First-principles data

[PET-MAD] TlAgPd2Ra2(10-1) surface [Cm, No. 8]: N2 dissociation TS energy from a machine-learning potential on structures it optimized = 2.76 eV, N2 dissociation final-state energy EFS (adjacent fragments, ML potential energies and geometries) = 2.26 eV
[PET-MAD] Co3DyB2(10-11) surface [P6/mmm, No. 191]: N2 dissociation TS energy from a machine-learning potential on structures it optimized = -0.53 eV, machine learning force field (MLFF) energy of nondissociative N2 adsorption at MLFF-relaxed geometries = -1.38 eV, N2 dissociation final-state energy EFS (adjacent fragments, ML potential energies and geometries) = -0.90 eV
[PET-MAD] Ru3LuB2(10-10) surface [P6/mmm, No. 191]: N2 dissociation TS energy from a machine-learning potential on structures it optimized = -0.27 eV, machine learning force field (MLFF) energy of nondissociative N2 adsorption at MLFF-relaxed geometries = -1.75 eV, N2 dissociation final-state energy EFS (adjacent fragments, ML potential energies and geometries) = -1.63 eV
[PET-MAD] CoZrGe(101) surface [Pnma, No. 62]: N2 dissociation TS energy from a machine-learning potential on structures it optimized = 1.02 eV, machine learning force field (MLFF) energy of nondissociative N2 adsorption at MLFF-relaxed geometries = -0.90 eV, N2 dissociation final-state energy EFS (adjacent fragments, ML potential energies and geometries) = 0.48 eV
[PET-MAD] Ru6ZrP4(20-21) surface [P-6m2, No. 187]: N2 dissociation TS energy from a machine-learning potential on structures it optimized = 0.30 eV, machine learning force field (MLFF) energy of nondissociative N2 adsorption at MLFF-relaxed geometries = -1.03 eV, N2 dissociation final-state energy EFS (adjacent fragments, ML potential energies and geometries) = -0.85 eV
[PET-MAD] DyCo2RuB2 [Cmmm], (010) surface: N2 dissociation TS energy from a machine-learning potential on structures it optimized = 0.74 eV, machine learning force field (MLFF) energy of nondissociative N2 adsorption at MLFF-relaxed geometries = -1.39 eV, N2 dissociation final-state energy EFS (adjacent fragments, ML potential energies and geometries) = -0.30 eV
[PET-MAD] RhCu2Be2 [P2/m], (001) surface: N2 dissociation TS energy from a machine-learning potential on structures it optimized = 1.13 eV, machine learning force field (MLFF) energy of nondissociative N2 adsorption at MLFF-relaxed geometries = -0.26 eV, N2 dissociation final-state energy EFS (adjacent fragments, ML potential energies and geometries) = -1.21 eV
[PET-MAD] RhTcNb2As2(10-1) surface [P21/m, No. 11]: N2 dissociation TS energy from a machine-learning potential on structures it optimized = 0.58 eV, machine learning force field (MLFF) energy of nondissociative N2 adsorption at MLFF-relaxed geometries = -0.95 eV, N2 dissociation final-state energy EFS (adjacent fragments, ML potential energies and geometries) = -0.87 eV